amorphous SiO2 with 4.1 OH per nm², bis(tert-butylimido)bis(dimethylamido)molybdenum adsorbed on a full inhibitor layer of trimethoxy(propyl)silane (bound by Si(nPr)(OMe)3 + H* → SiC5H13O2* + CH4O; 2.8 per nm²), less one molecule per cell,, 1.45 nm² cell, gas at 10 Pa; transition-state theory on HSE06-D3(BJ)//r2SCAN+rVV10 (remark: not checked against measurements; one patch of a glass that a learned potential made; the slab has a lower form; with estimated vibrations); log10 of the equilibrium fractional coverage by the intact molecule at 250 °C, ignoring reactions: -7.1